Calculated properties

Calculations on trigonal SnHgS2(11-20) surface (P-3m1, trigonal) (5.4 Å film) with TM yield an ionization potential of 5.38 eV. With HSE06+D3(BJ), we obtain for a sheet of Sb6Se4Te5 (C2/m) (1 layer) an ionization potential of 5.20 eV. Calculations on trigonal SrSnTeO6(11-20) surface (P312, trigonal) (10.7 Å film) with PBEsol yield an ionization potential of 6.83 eV. With LDA, we obtain for orthorhombic Ag3BrI2(010) surface (Imm2, orthorhombic) (6.7 Å film) an ionization potential of 5.98 eV. With LDA, we obtain for a sheet of Ca2PbI6 (P-31m) (2 layers) an ionization potential of 6.64 eV. Calculations on the (010) surface of Ca2VO4 (Pbam) (13.7 Å film) with HSEsol yield an ionization potential of 4.24 eV. With r2SCAN, we obtain for the (11-20) surface of CsRbZn2P2 (P-3m1) (8.1 Å film) an ionization potential of 3.42 eV. With r2SCAN, we obtain for orthorhombic SrN6(010) surface (Fddd, orthorhombic) (5.7 Å film) an ionization potential of 6.01 eV. With PBEsol, we obtain for monoclinic Cu2CdIn2Se5(010) surface (Cm, monoclinic) (6.2 Å film) an ionization potential of 4.63 eV. With HSE06, we obtain for orthorhombic sodium nickel oxide(010) surface (Pmmn, orthorhombic) (6.8 Å film) (remark: doubtful: the run may have ended in a false, metastable or unconverged electronic or spin state) an ionization potential of 5.64 eV. Calculations on the (010) surface of SrCa4O5 (C2/m) (6.8 Å film) with PBEsol yield an ionization potential of 3.59 eV. With r2SCAN, we obtain for orthorhombic strontium molybdate(100) surface (Cmcm, orthorhombic) (3.8 Å film) an ionization potential of 7.51 eV.